{"compound": "CaCuZnGa2", "space_group": "I-4m2", "method": "r2SCAN", "Cu–Ga nearest-neighbor distance [angstrom]": 2.48, "Zn–Ga nearest-neighbor distance [angstrom]": 2.48, "Ca–Ga nearest-neighbor distance [angstrom]": 3.22}